DFT results

At the PET-OMat-S (machine-learned potential) level, NaLiLaScTe4 [P2/m] shows an E_form of -1.3 eV per atom. At the r2SCAN+D3(BJ) level, AlPOTe2Se [P1] (remark: doubtful: it includes the strain energy of another functional's geometry) shows an E_form of -0.7 eV per atom. At the r2SCAN+SOC level, La5YAu4In2 [I4mm] shows an E_form of -0.8 eV per atom. At the PET-OMat-S (machine-learned potential) level, Rb3K3Te2SSe3 [R3] shows an E_form of -0.9 eV per atom.